First-principles data

Compound & System & Theory & Remark & Result \\
\hline
amorphous SiO2 surface with OSiMe3 and OH densities of 2.1 and 2.1 nm⁻², respectively & Cl atom (in BCl2; bonded to B; one of 2 alike) of reacted BCl3 (split into CH3BCl2 (with CH3 from the slab, with no bond to the surface) and Cl (on Si)), coverage 0.69 per nm² & r2SCAN on r2SCAN+rVV10 geometries & one small patch, and a learned potential made the glass; the surface is metastable, as it has a lower form; other products may be lower & ground-state QTAIM charge of Cl -0.71 e; Bader atomic charge q(Cl) in the core-hole final state, hole charge counted 0.04 e; extra electrons in the adsorbate's Bader volumes with the core hole relative to the ground state (overestimate of charge transfer) 0.19 \\
clean anatase-TiO2(101) slab & Cl atom (bonded to Ti, and to Ti of the surface; one of 3 alike) of intact adsorbed TiCl4, coverage 0.86 per nm² & r2SCAN on r2SCAN+rVV10 geometries & - & ground-state QTAIM charge of Cl -0.57 e; Bader atomic charge q(Cl) in the core-hole final state, hole charge counted 0.05 e; extra electrons in the adsorbate's Bader volumes with the core hole relative to the ground state (overestimate of charge transfer) 0.29; full span of initial-state Cl 2p3/2 XPS shifts within the set of like atoms (highest − lowest) 0.12 eV \\
dimerized Si(100) (2×1) with a monolayer of Cl, one on each dimer atom & surface Cl atom (bonded to Al of the adsorbate; 2.7 Å above the adsorbate-free surface's top heavy atom) beside reacted AlHMe2 (split into CH4AlCl (with Cl from the slab, on Cl) and CH3 (on Si)), coverage 0.85 per nm² & r2SCAN on r2SCAN+rVV10 geometries & other products may be lower & ground-state QTAIM charge of Cl -0.82 e; Bader atomic charge q(Cl) in the core-hole final state, hole charge counted 0.02 e \\
corundum (aluminium oxide) & (Ga_Al + Cl_O) complex, charge +1, atom: Cl with 3 Al at 2.13 to 2.25 Å, 1 Ga at 2.30 Å and 7 O at 2.68 to 2.75 Å, part of the defect & DFT-r2SCAN & - & Cl Bader charge q (ground state) -0.85 e \\
β-Si3N4(0001) slab terminated by 6.0 NH2 and 6.0 NH per square nanometer of surface & Cl atom (in Cl4Si2; bonded to Si; one of 4 alike) of the adsorbed product of the step N-Si(SiCl3)Cl2* + H → N-Si(SiCl3)Cl* + HCl (earlier: Si2Cl6 binds at N-H and loses Cl as HCl; SiCl3 = trichlorosilyl), coverage 0.67 per nm² & r2SCAN on r2SCAN+rVV10 geometries & the product may have lower forms & ground-state QTAIM charge of Cl -0.74 e; Bader atomic charge q(Cl) in the core-hole final state, hole charge counted 0.01 e; extra electrons in the adsorbate's Bader volumes with the core hole relative to the ground state (overestimate of charge transfer) 0.18; full span of initial-state Cl 2p3/2 XPS shifts within the set of like atoms (highest − lowest) 0.33 eV \\
adsorbate-free Pt(111) & Cl atom (in BCl2; bonded to B) of the adsorbed product of the step BCl3 → BCl2* + Cl*, coverage 0.94 per nm² & r2SCAN on r2SCAN+rVV10 geometries & the program warned about the relaxation's electronic state; the product may have lower forms & ground-state QTAIM charge of Cl -0.67 e; Bader atomic charge q(Cl) in the core-hole final state, hole charge counted -0.03 e; extra electrons in the adsorbate's Bader volumes with the core hole relative to the ground state (overestimate of charge transfer) 0.66 \\
bare Ir(111) & Cl atom (bonded to Ir of the surface; one of 4 alike) of intact adsorbed SnCl4, coverage 0.98 per nm² & r2SCAN on r2SCAN+rVV10 geometries & partly dissociated, with a bond stretched by over 18%; at best metastable, as a reacted form is lower & ground-state QTAIM charge of Cl -0.47 e; Bader atomic charge q(Cl) in the core-hole final state, hole charge counted 0.01 e; extra electrons in the adsorbate's Bader volumes with the core hole relative to the ground state (overestimate of charge transfer) 0.65 \\
adsorbate-free W(110) & Cl atom (in Cl3W; bonded to W, and to 2 W of the surface) of the adsorbed product of the step WCl4* → WCl3* + Cl* (earlier: WCl5 dissociates at its bond to Cl), coverage 0.88 per nm² & r2SCAN on r2SCAN+rVV10 geometries & the product may have lower forms & ground-state QTAIM charge of Cl -0.63 e; Bader atomic charge q(Cl) in the core-hole final state, hole charge counted -0.11 e; extra electrons in the adsorbate's Bader volumes with the core hole relative to the ground state (overestimate of charge transfer) 0.65 \\